Computed values

Q: What does GGA-PBE give for In4BrClI2 (Cm, no. 8) (remark: doubtful: it includes the strain energy of another functional's geometry)?
A: The ΔE_mix vs. C2/m In2ClI and C2/m In2BrI is 1.478 meV atom⁻¹.